Computed values

the gas-phase reaction Zr(NEt2)4 → Zr(NEt2)3 + NEt2 by PBE0-D3(BJ) => length of the Zr-N bond to the dissociating ligand before dissociation 2.067 angstrom, total bond order to the leaving ligand (Wiberg-Mayer analysis) 0.92, relaxed force constant of the dissociating bond 264 N/m, Bader charge of the leaving ligand in the reactant -0.61 e, De (frozen fragment geometries) 398 kJ mol⁻¹
gas-phase reaction Zr(hmds)(OMe)3 → Zr(OMe)3 + hmds, hmds: bis(trimethylsilyl)amido by PBE0-D3(BJ) => length of the Zr-N bond to the dissociating ligand before dissociation 2.081 angstrom, total bond order to the leaving ligand (Wiberg-Mayer analysis) 0.83, relaxed force constant of the dissociating bond 237 N/m, Bader charge of the leaving ligand in the reactant -0.63 e, De (frozen fragment geometries) 482 kJ mol⁻¹